Crystal  Symmetry  System  Theory  Remark  Result
tetragonal Cs3SiF7  P4/mbm  electron carriers  r2SCAN + SOC  -  maximum power factor per unit relaxation time (PF/τ) at 300 K 2.8 ×10¹⁰ W/(m K² s); maximum power factor per unit relaxation time (PF/τ) at 600 K 7.6 ×10¹⁰ W/(m K² s); maximum power factor per unit relaxation time (PF/τ) at 900 K 13 ×10¹⁰ W/(m K² s)
GeO2  Ama2  -  r2SCAN meta-GGA  signs depend on the cell's orientation  Pockels tensor component r42 (electronic part) -1.05 pm/V; Pockels tensor component r13 (electronic part) 1.15 pm/V; Pockels tensor component r51 (electronic part) 1.16 pm/V; Pockels tensor component r23 (electronic part) -1.04 pm/V; Pockels tensor component r33 (electronic part) -0.10 pm/V
triclinic ordered Hf0.25Ti0.75O2  P-1  electron carriers  HSE06 + SOC  The electrons are so heavy that they may hop rather than move in bands, which the calculation assumes  maximum power factor per unit relaxation time (PF/τ) at 300 K 10 ×10¹⁰ W/(m K² s); maximum power factor per unit relaxation time (PF/τ) at 600 K 16 ×10¹⁰ W/(m K² s); maximum power factor per unit relaxation time (PF/τ) at 900 K 17 ×10¹⁰ W/(m K² s)
Mg2SnSiP4  I-4  -  r2SCAN meta-GGA  -  RMS displacement per Cartesian direction of Sn atoms at 0 K 3.8 pm; RMS displacement per Cartesian direction of Sn atoms at 300 K 9.0 pm
Ca3Mo2O7  Cc  -  r2SCAN+U  -  specific heat c_v at 298 K 0.560 J/(g K)
orthorhombic Ti7Sn3O20  Cmmm  holes in the valence band  r2SCAN + SOC  -  maximum power factor per unit relaxation time (PF/τ) at 300 K 4.7 ×10¹⁰ W/(m K² s); maximum power factor per unit relaxation time (PF/τ) at 600 K 13 ×10¹⁰ W/(m K² s); maximum power factor per unit relaxation time (PF/τ) at 900 K 22 ×10¹⁰ W/(m K² s)
rhombohedral Y4Ti3GeO14  R-3m  -  r2SCAN meta-GGA  -  mean on-site force constant Φ_ii of Y 207 N/m; mean on-site force constant Φ_ii of Ti 298 N/m; mean on-site force constant Φ_ii of Ge 383 N/m; mean on-site force constant Φ_ii of O 206 N/m
rhombohedral ordered W0.25Mo0.75  R-3m  -  r2SCAN meta-GGA  -  phonon free energy F_ph(50 K) 35 meV atom⁻¹; phonon free energy F_ph(100 K) 33 meV atom⁻¹; phonon free energy F_ph(200 K) 18 meV atom⁻¹; phonon free energy F_ph(298 K) -8 meV atom⁻¹; phonon free energy F_ph(600 K) -128 meV atom⁻¹; phonon free energy F_ph(1000 K) -347 meV atom⁻¹
monoclinic CaZn(TeO3)2  C2/c  -  r2SCAN+rVV10  -  phonon free energy F_ph(50 K) 59 meV atom⁻¹; phonon free energy F_ph(100 K) 56 meV atom⁻¹; phonon free energy F_ph(200 K) 42 meV atom⁻¹; phonon free energy F_ph(298 K) 20 meV atom⁻¹; phonon free energy F_ph(600 K) -84 meV atom⁻¹; phonon free energy F_ph(1000 K) -279 meV atom⁻¹
monoclinic ordered Ga0.75Al0.25N  Pm  electron carriers  HSE06 + SOC  -  Seebeck coefficient at 900 K and a carrier concentration of 1e+18 cm⁻³ -452 μV/K; Seebeck coefficient at 900 K and a carrier concentration of 1e+19 cm⁻³ -259 μV/K; Seebeck coefficient at 900 K and a carrier concentration of 1e+20 cm⁻³ -98 μV/K
trigonal BiAlIrO6  P-31c  at 300 kelvin  r2SCAN meta-GGA  -  frequency at 50% cumulative lattice thermal conductivity 59 cm-1; frequency at 90% cumulative lattice thermal conductivity 252 cm-1
spinel Cu2GeO4  I41/amd  at 600 kelvin  r2SCAN meta-GGA  -  cubic anharmonic force as a percentage of the harmonic force at classical thermal displacements 25; percentage contribution of four-phonon processes to the scattering of heat-carrying phonons 15; 100 × κ_C/(κ_P + κ_C) 7
BiAl(BO3)2  C2  -  r2SCAN meta-GGA  -  mean on-site force constant Φ_ii of Bi 248 N/m; mean on-site force constant Φ_ii of Al 470 N/m; mean on-site force constant Φ_ii of B 642 N/m; mean on-site force constant Φ_ii of O 365 N/m
3R-calcium digermanide  -  electron carriers  r2SCAN + SOC  The undoped crystal's own electrons and holes change the coefficient by 10 μV/K or more up to 10²¹ per cm³ at 300 K, up to 10²¹ at 600 K and up to 10²¹ at 900 K, and the second set's often at heavier doping and lower temperature too. Those values hang on the overlap, and on giving electrons and holes the same relaxation time. r2SCAN can close a real gap  Seebeck coefficient at 300 K and a carrier concentration of 1e+18 cm⁻³ -25 μV/K; Seebeck coefficient at 300 K and a carrier concentration of 1e+19 cm⁻³ -25 μV/K; Seebeck coefficient at 300 K and a carrier concentration of 1e+20 cm⁻³ -25 μV/K; Seebeck coefficient at 300 K and a carrier concentration of 1e+21 cm⁻³ -23 μV/K
LiSr2Ge3  Fmmm  holes  r2SCAN + SOC  The undoped crystal's own electrons and holes change the coefficient by 10 μV/K or more up to 10²⁰ per cm³ at 300 K, up to 10²¹ at 600 K and up to 10²¹ at 900 K, and the second set's often at heavier doping and lower temperature too. Those values, of which some even have their sign reversed, hang on the overlap, and on giving electrons and holes the same relaxation time. r2SCAN can close a real gap. HSE06 gives these bands no gap  maximum power factor per unit relaxation time (PF/τ) at 300 K 0.36 ×10¹⁰ W/(m K² s); maximum power factor per unit relaxation time (PF/τ) at 600 K 0.61 ×10¹⁰ W/(m K² s); maximum power factor per unit relaxation time (PF/τ) at 900 K 0.47 ×10¹⁰ W/(m K² s)
monoclinic Li2C5O5·2H2O  C2/c  -  r2SCAN+rVV10 and r2SCAN  -  Froehlich coupling parameter of the electron polaron 7.73; α_h 5.42; hole polaron binding energy 387 meV; average LO phonon energy 65 meV